Calculated properties

crystal & symmetry & functional & first-step mass gain due to Al uptake [%] \\
\hline
Ni3 Si1 Ti2 & P6$_3$/mmc, No. 194 & r²SCAN & 9.0 \\
ZrH$_3$ (zirconium trihydride) & Pm$\bar{3}$n, No. 223 & r²SCAN & 9.5 \\